DFT results

At the GGA-PBEsol level, ordered In₀.₂Ga₀.₈P₀.₂Sb₀.₈(010) (Cm, No. 8) (8.6 Å film) shows an electron affinity χ of 4.0 eV.